rhombohedral GdCr3(BO3)4 / r2SCAN+U / mass density 4.66 g cm⁻³ / E_hull (compound itself excluded from the hull) 8 meV/atom
Be2 Ir2 Sr1 in I4/mmm, #139 / DFT-PBE / mass density 10.02 g cm⁻³ / E_hull (compound itself excluded from the hull) 199 meV/atom / cohesive energy 4.99 eV per atom / DOS(EF) 0.35 per eV per atom
Rb3NaMnCl6 in R-3m / r2SCAN+U+rVV10 / mass density 2.67 g cm⁻³ / E_hull (compound itself excluded from the hull) 60 meV/atom
RaTe in Fm-3m / DFT-r2SCAN / mass density 6.12 g cm⁻³ / E_hull (compound itself excluded from the hull) -298 meV/atom / cohesive energy 3.87 eV per atom
1T-CoTe2 / r2SCAN+rVV10 / mass density 7.74 g cm⁻³ / E_hull (compound itself excluded from the hull) 21 meV/atom / cohesive energy 3.50 eV per atom / DOS(EF) 0.45 per eV per atom [measured: CoTe2 (marcasite, Pnnm): density = 8 g/cm³ (from X-ray cell), cohesive energy = 3.1 eV per atom (atomization enthalpy at 298 K, emf cell)]
H4 Mg1 Ni7 in I4/mmm, #139 / DFT-PBE / mass density 7.28 g cm⁻³ / E_hull (compound itself excluded from the hull) 26 meV/atom / cohesive energy 3.71 eV per atom / DOS(EF) 0.75 per eV per atom
I3 Lu2 Sb1 Se3 in Cm, #8 / rev-vdW-DF2 / mass density 5.96 g cm⁻³
NaBiO2 in P21/c / DFT-r2SCAN / mass density 5.66 g cm⁻³ / E_hull (compound itself excluded from the hull) 70 meV/atom / cohesive energy 3.67 eV per atom